First-principles data

Calculations on CsAu (cesium auride) (space group Pm-3m) with LDA yield a birefringence Δn (n_e − n_o) of 0.000.

Calculations on CdS (space group F-43m) (on the lattice of CdSe) with PBE yield a birefringence Δn (n_e − n_o) of 0.000. In experiments on unstrained CdS (P63mc), the size of the birefringence is 0.017 (single crystal, at 1400 nm).

Calculations on Al2O3 (alumina) (space group R3m) with PBE (remark: doubtful) yield a birefringence Δn (n_e − n_o) of -0.033. Experimentally, Al2O3 (phase not stated) has a size of the birefringence of 0.008.